## NbW3Mo8 (space group Cmmm), (010) surface, 9.4 Å film
r²SCAN results
surface energy: 3.64 J/m²